First-principles data

1. NaC2N3 [C2]: r2SCAN meta-GGA shear modulus 20 GPa, Young's modulus 51 GPa
2. rhombohedral intermetallic Fe3NiRhIr3 [R3m]: r2SCAN meta-GGA density 14.36 g/cm³, cohesive energy 5.82 eV/atom, states at Fermi level 0.327 per eV per atom